Computed values

Formula, Case, Theory, Remark, Result
interstitial O near the Al2O3/Al0.25Ga0.75N(0001) interface, "5.9 Å into the Al0.25Ga0.75N from interface 1, the Ga face, (0001), of Al0.25Ga0.75N against Al2O3, bonded to 1 Al + 3 Ga at charge +2, bonded to 1 Al + 2 Ga at charge -2", HISS, one site in one model; includes a wider rearrangement of the stack; the defect moves or rebonds away from this site; the same calculation in HSE06 missed its lab check, (+2/0) charge transition level above the VBM of Al0.25Ga0.75N 1.99 eV
reaction Co(iPr-dad)2* → Co(CH3CH(CH3)NCHCNCH(CH3)CH3)(iPr-dad)* + H* on Si-terminated CoSi2(111) precovered with 5.4 Cl per nm², "1.49 nm² cell, iPr-dad: 1,4-diisopropyl-1,4-diazabutadiene", optB88-vdW//rev-vdW-DF2, "the same calculation in rev-vdW-DF2 missed its lab check on clean surfaces' barriers; the barrier may be too high, as the path starts above the reactants' lowest state; any barrier to entering the layer is left out", TS energy vs. gas-phase reactant -1.43 eV